Simulation summary

tetragonal (P42/nmc) ZrO2 with Ga on 12.5% of the cation sites and Ta on 12.5% of the cation sites, stress-free, one quasi-random Zr24Ga4Ta4O64 cell by r2SCAN+rVV10 (remark: not checked against measurements) => pseudocubic short-axis length 5.034 angstrom, b_pc (a_pc ≤ b_pc ≤ c_pc) 5.038 angstrom, pseudocubic long-axis length 5.235 angstrom
(Gd, Sc)-codoped ZrO2 in the antipolar Pbca structure (3.12% and 3.12% cation substitution, respectively, with compensating vacancies at 1.56% of O sites), stress-free, one quasi-random Zr30GdScO63 cell by r²SCAN (remark: not checked against measurements) => pseudocubic short-axis length 5.053 angstrom, b_pc (a_pc ≤ b_pc ≤ c_pc) 5.118 angstrom, pseudocubic long-axis length 5.273 angstrom